According to HSE06, F on O's site next to a vacancy of Si in Si2N2O in Cmc21 (charge -1, spin 1, about C1 symmetry, nucleus: O with 2 Si at 1.62 to 1.63 Å, 5.27 Å from the atom with the most spin) has an isotropic ¹⁷O hyperfine coupling a of -1.82 MHz, an axial ¹⁷O hyperfine coupling b (A∥ = a + 2b) of -1.16 MHz, a quadrupole coupling eQVzz/h of ¹⁷O of -5.32 MHz, a field-gradient asymmetry η of 0.09, a net spin on the atom (in its Voronoi cell) of 0.011 electrons and a net s spin on the atom (in its PAW sphere) of 0.001 electrons.

According to r2SCAN, a complex of C in an interstitial position and a substitutional Te impurity in diamond cubic elemental silicon in Fd-3m (charge state +2) (remark: such values missed their lab check; one k-point can split like atoms by about 0.3 eV; the frozen core may make Si's shifts 10 to 20% too large) has an initial-state Si 2p binding-energy shift from the perfect crystal (one atom 3.8 Å from the defect's centre, the higher in value of 2 sorts there) of 1.25 eV, an initial-state Si 2p binding-energy shift from the perfect crystal (one atom 4.0 Å from the defect's centre, the lower in value of 2 sorts there) of 0.99 eV, an initial-state Si 2p binding-energy shift from the perfect crystal (one atom 4.0 Å from the defect's centre, the higher in value of 2 sorts there) of 1.11 eV, an initial-state Si 2p binding-energy shift from the perfect crystal (one atom 4.1 Å from the defect's centre) of 0.32 eV, an initial-state Si 2p binding-energy shift from the perfect crystal (one atom 4.3 Å from the defect's centre) of 0.45 eV and an initial-state Si 2p binding-energy shift from the perfect crystal (one atom 4.5 Å from the defect's centre) of 1.01 eV.

At the DLPNO-CCSD(T)/CBS//B3LYP-D4 plus ωB97M-V/SMD solvation level, OH⁻-mediated Si–N bond breaking in the Si(NH2)3-NH2 cluster model of silicon nitride in water (extra explicit waters: 3, etchant: 1 M, mechanism: associative) (remark: this method missed its lab check; the change with temperature is unreliable; ωB97M-V's Si-N barriers are far below those from measured etch rates) shows a log10 of the Eyring rate per bond in s⁻¹ (80 °C, 1 mol/L of etchant) of 0.2.

According to r²SCAN+rVV10//rev-vdW-DF2, HCl(ads) on CoSi2(110) with Co/Si termination (remark: the same calculation in rev-vdW-DF2 missed its lab check on binding energies) has a harmonic free energy of adsorption at 10 Pa (200 °C) of 0.64 eV, a harmonic free energy of adsorption at 10 Pa (300 °C) of 0.83 eV and a harmonic free energy of adsorption at 10 Pa (400 °C) of 1.03 eV.

According to scalar-relativistic r²SCAN, an isolated pair of neutral Kr and Sr atoms (lowest electronic state found, spin-unrestricted) has a net number of unpaired spins (2.2 Å apart) of 0.00, a net number of unpaired spins (2.4 Å apart) of 0.00, a net number of unpaired spins (2.6 Å apart) of 0.00, a net number of unpaired spins (2.8 Å apart) of 0.00, a net number of unpaired spins (3 Å apart) of 0.00 and a net number of unpaired spins (3.25 Å apart) of 0.00.

At the HSE06 level, an O vacancy defect in α-aluminium oxide (charge +1, spin 1/2, about C2 symmetry, nucleus: O with 4 Al at 1.84 to 1.98 Å, 1.84 Å from the atom with the most spin, mean of 2 alike) shows a net p spin on the atom (in its PAW sphere) of 0.011 electrons.

According to rev-vdW-DF2, the SiH2F/Ir(211) adsorption system (remark: a pose with a barely broken bond is lower; some starts fell apart, so it may be short-lived) has a shortest bond from adsorbate Si to surface Ir of 2.34 Å, a F-Si bond length within the adsorbate of 1.69 Å and a longest Si-H bond length within the adsorbate of 1.50 Å.

According to PBEsol ΔSCF on r²SCAN+rVV10 geometries, an F atom (bonded to Ta; one of 3 alike) of intact adsorbed TaF5 on clean NiAl(110) (at a coverage of 1.08/nm²) (remark: its lab check passed, but had no case like this) has a core-level F 1s binding energy (from the Fermi level, calibrated to one measured line) of 684.94 eV.